Simulation summary

SOGGA11 run on TiHf₂VO₈ (C222) finished: net spin moment = 0.08 μB per atom
BLYP run on Y₂Ir₂Co (Immm) finished: net spin moment = 0.23 μB per atom
r²SCAN run on BaMnOsO₆ (P312), -3% biaxial strain in the (0001) plane finished: net spin moment = 0.56 μB per atom
LDA+U run on CsCrP2S7 (C2) finished: net spin moment = 0.27 μB per atom
LDA run on epsilon-Co₃N, spins alternating (0001) planes finished: net spin moment = 0.00 μB per atom
LDA run on FePd₂Au (R3̄m) finished: net spin moment = 0.88 μB per atom
HSEsol run on Gd₃Pt₂AuIn₃ (P6̄2m) finished: net spin moment = 2.39 μB per atom
GGA-PBEsol run on Co₆VSi₄ (P6̄m2), on the lattice of Co6ZrSi4 finished: net spin moment = 0.20 μB per atom